At the r²SCAN+rVV10 level, B(NMe2)3 adsorbed on α-cristobalite SiO2(101) with 4.9 single silanols per nm² (coverage 0.61 × 10¹⁴ cm⁻², molecular state) (remark: this method missed its lab check) shows an adsorption energy, negative when adsorption is favourable of -0.84 eV.